We ran PBEsol on the Se_N defect (next to 1 P) in wurtzite-derived Zn₂PN₃ (on 1 of 18 sublattice sites) and found that its substitution energy is 3.92 eV.

When the Xeᵢ× defect in orthorhombic Hf₅IrGa₂ [Fmmm] (32-atom supercell) is calculated with HISS, the density of states within about 0.4 eV of the Fermi level is 0.574 states/eV per atom.

When orthorhombic ordered Ga₀.₄Al₀.₆P₀.₆Sb₀.₄ [Imm2] is calculated with PBEsol, the volume is 23.4 Å³/atom.

When the (11-20) face of rhombohedral SrNbO₃ [R-3c] (11.4 Å thick) is calculated with PBEsol, the density of states within about 0.2 eV of the Fermi level is 0.351 states/eV per atom.

We ran r2SCAN on Zn substituting for Cu in Cu2HgSnS2Te2 [C2] (1 in 8) and found that its lattice constant a is 13.11 Å, its lattice constant b is 5.927 Å, its lattice constant c is 5.954 Å, its mean distance from the doped site to its 2 nearest neighbours is 2.354 Å and its change in volume per atom is 1.596 %.

We ran HSE06 on the (111) face of cubic Rh₃Ni [Pm-3m] (6.4 Å thick) and found that its calculated band gap is 0.00 eV.

We ran MACE-MPA-0 (machine-learned potential) on hexagonal Al₃PAs₂ [P6₃mc] and found that its lowest optical phonon at the zone centre (negative if imaginary) is 45.86 cm⁻¹.

We ran r2SCAN on the Li_Pt defect in a sheet of PtTeSe₄ (25% Li doping) and found that its height between the outermost atoms is 3.385 Å, its mean distance from the doped site to its 6 nearest neighbours is 2.760 Å and its change in area per atom is -1.154 %.

We ran PBEsol on a (010) film of Ti5In (about 12 Å thick) and found that its work function is 4.11 eV.

We ran HISS on a two-dimensional (2D) nanosheet of monoclinic ordered Hf₀.₂₅Zr₀.₅Ti₀.₂₅S₂ [Pm] (2L) and found that its ionization potential is 7.27 eV.

When the (311) face of cubic VRh₃ [Pm-3m] (5.7 Å thick) is calculated with HSE06, the calculated band gap is 0.00 eV.

When the Sn_Zr defect (site 1 of 2) in hexagonal ordered Zr₂CTe₀.₅Se₀.₅ [P-6m2] (on 1 of 16 sublattice sites) is calculated with PBEsol, the substitution energy is 5.13 eV.